* N-adsorbed NiAl(110) (θ = 17.3 N/nm², initially adsorbate-free surface), 0.92 nm² cell: r²SCAN+rVV10 (remark: a rebuilt layer, which a real surface needn't reach; from a provisional projection; r2SCAN+rVV10's magnetism here may be an artefact) mean ICOHP of the intact Al–Ni back bonds before modification, for surface Al bonded to 2 N of the added atoms -1.31 eV